First-principles data

formula, symmetry, system, functional, remark, mean electron effective mass [m_e], observed
ordered Zr₀.₅Ti₀.₅O₂, No. 31, +2.25% shear deformation between [100] and [010], DFT (PBEsol), -, 0.93, -
Na2S3, Cmc21, -, DFT (PBEsol), doubtful, 0.52, -
Sb₄GaVO₁₀, No. 8, "-2.4% (001) biaxial strain, out-of-plane dimension fixed", DFT-LDA, doubtful, 3.29, -
InBN₂, No. 59, -, rev-vdW-DF2, -, 0.23, -
Li2SeO3, Cc, -, DFT-LDA, doubtful, 1.08, -
Sr₂TiSnO₆, No. 25, -, r2SCAN meta-GGA, doubtful, 1.04, -
pyrite-type SnO₂, No. 205, -, DFT (PBEsol), -, 0.09, SnO2 (P42/mnm): electron mass 0.3 m_e (density-of-states)
Na₂HOI, No. 62, -, PBE+D3(BJ), -, 0.39, -
ScYO₃, No. 161, -2.25% axial strain in the [0001] direction, DFT-LDA, -, 0.94, -
ordered Ga₀.₈Al₀.₂P, No. 44, -, DFT (PBE), doubtful, 0.34, -
In2AlP2As, I-4m2, -, r2SCAN meta-GGA, -, 0.11, -
CdZn₂S₂Te, No. 44, in the unit cell of MgZn₂S₂Te, r2SCAN+D3(BJ), -, 0.14, -
ordered GeS₀.₂₅Se₀.₇₅, No. 26, -2% axial strain in the [100] direction, DFT-LDA, -, 0.23, -
Li₈SiGeO₈, No. 38, +1.6% axial strain in the [010] direction, GLLB-SC, -, 0.72, -
ordered Si₀.₂₅Ge₀.₇₅O₂, No. 71, under biaxial strain of -3% in the (001) plane, DFT-LDA, -, 0.35, -
Sn₃S₄Se₂, -, "2D form, both in-plane lattice constants changed by +1.5%", DFT (PBEsol), doubtful, 0.35, -
WSe₃, No. 130, -, rev-vdW-DF2, -, 0.37, -
LiAgCl2, R-3m, -2% uniaxial strain along [0001], DFT (PBEsol), -, 0.37, -
AlIn₂Ga₃N₆, No. 8, +1% axial strain in the [100] direction, GLLB-SC, -, 0.16, -
CO₂, No. 70, -, PBE+D3, -, 0.60, -
TiSn₃S₅Se₃, No. 156, -, PBE+D3(BJ), doubtful: the gap is so narrow that the bands may be inverted, 0.84, -
Cs₂AgTaS₄, No. 70, +3% axial strain in the [100] direction, AM05, -, 2.54, -
YSc₃GaN₅, No. 160, -, DFT (PBEsol), doubtful: the gap is so narrow that the bands may be inverted, 0.27, -
Na₂TaNbO₆, No. 146, 4 GPa, DFT (PBEsol), -, 0.62, -